Computed values

| compound | space group | case | functional | remark | result |
|---|---|---|---|---|---|
| anatase TiO2 with 1 Ti replaced by Sn in a supercell of 8 formula units | - | -2% biaxially strained (001) film, P-42m structure, axes as in the parent anatase cell, taking a ≤ b | DFT (LDA) | the same calculation in r2SCAN+rVV10 missed its lab check; its symmetry isn't settled; r2SCAN+rVV10 missed a lab check of how strain shifts anatase's soft mode | soft-mode frequency (E ∥ a) 260 cm⁻¹; soft-mode frequency along the b axis 260 cm⁻¹; polar soft-mode frequency ωSM along c 307 cm⁻¹; soft-mode fraction of the ionic dielectric constant along a 0.40; soft-mode fraction of the ionic dielectric constant along b 0.40; relative weight of the soft mode in the phonon part of the permittivity (E ∥ c) 0.34 |
| Si2N2O | Cmc21 | Fe on Si's site, charge 0, spin 2, about C1 symmetry, nucleus: N with 2 Si at 1.73 Å and 1 Fe at 1.81 Å, 1.81 Å from the atom with the most spin | r2SCAN on HSE06 geometries | - | atomic spin population (Voronoi partitioning) 0.069 electrons |
| HfCl4 + bare rutile TiO2(110) system | - | adsorbed as the whole molecule, 0.87 per square nanometre | r2SCAN+rVV10 | at best metastable, as a reacted form is lower in r2SCAN+rVV10 | E_def,surf 2.51 eV; distortion energy of the adsorbate, E_dist,ads 3.52 eV; E_int between the deformed adsorbate and surface -8.25 eV; adsorption energy contribution from nonlocal vdW correlation -0.66 eV; change in zero-point energy upon adsorption 0.03 eV; highest normal-mode wavenumber of the adsorbate in the harmonic approximation 361 cm⁻¹ |
| cobalt disilicide | Fm-3m | unsupported (111) film with a thickness of 1.84 nm, made, slab of 18 atomic layers cleaved to leave Si 0.77 Å above the underlying Co plane on each face, upper face carrying an ordered array of 8.2 F adatoms per nm² | DFT-r2SCAN | partly reconstructed from the ideal cut | density of states at the Fermi energy per conductor atom 0.389 states/(eV atom) |